Within evGW0 from r2SCAN, monoclinic arsenious oxide in Cc, no. 9 is found to have a least direct gap by evGW0 of 6.68 eV. When As2O3 (monoclinic, P21/c) is measured, the band gap is 4.0 eV.